Calculated properties

1. polar orthorhombic (Pca21) ZrO2 with Ca on 3.12% of the cation sites and compensating vacancies on 1.56% of the O sites, clamped to the polar phase's (111) plane at +1% biaxial strain, in its own lowest orientation, one quasi-random Zr31CaO63 cell: PBEsol (remark: not checked against measurements) calculated VBM–CBM gap (counting any defect levels) 3.5 eV
2. o-ZrO2 (Pca21) with 6.25 cation % Sr filled layer by layer into adjacent cation planes stacked along [001] and compensating vacancies at 3.12% of the O positions, no applied stress or strain, modeled with a Zr30Sr2O62 cell: r2SCAN (remark: not checked against measurements) calculated VBM–CBM gap (counting any defect levels) 4.1 eV
3. wurtzite Al0.75Sc0.25N co-doped with Mg (4.17% of cation sites) and Zr (4.17% of cation sites), no applied stress, one SQS realization with cell contents Al32Sc12Zr2Mg2N48: HSE06 (remark: this method missed its lab check) calculated VBM–CBM gap (counting any defect levels) 4.2 eV
4. polar orthorhombic (Pca21) HfO2 with N on 9.38% of the anion sites and compensating vacancies on 4.69% of the O sites, no applied stress or strain, modeled with a Hf32O55N6 cell: r2SCAN+rVV10 (remark: not checked against measurements) calculated VBM–CBM gap (counting any defect levels) 3.9 eV